Crystal	System	Functional	Remark	Result
W(110), with half a layer of O in threefold hollows (2×1)	Cl atom (in Cl3Hf; bonded to Hf) of the adsorbed product of the step HfCl4 → HfCl3* + Cl*, coverage 0.88 per nm²	RPBE ΔSCF on r2SCAN+rVV10 geometries	not checked against measurements; the product may have lower forms	core-level Cl 2p3/2 binding-energy shift (relative to Cl bonded to Hf in gaseous HfCl4, after adding the adsorbate-free surface's work function) -2.04 eV
α-cristobalite SiO2(101) with 4.9 single silanols per nm²	Cl atom (bonded to Al; accepting 2 H bonds from O) of intact adsorbed [AlMe2Cl]2, coverage 0.61 per nm²	r2SCAN ΔSCF on r2SCAN+rVV10 geometries	not checked against measurements; partly dissociated, with a bond stretched by over 18%	core-level Cl 2p3/2 binding-energy shift (relative to Cl bonded to 2 Al in gaseous [AlMe2Cl]2) -1.33 eV; initial-state part of the Cl 2p3/2 shift (relative to Cl bonded to 2 Al in gaseous [AlMe2Cl]2) -0.71 eV; final-state (screening) part of the Cl 2p3/2 shift (relative to Cl bonded to 2 Al in gaseous [AlMe2Cl]2) -0.62 eV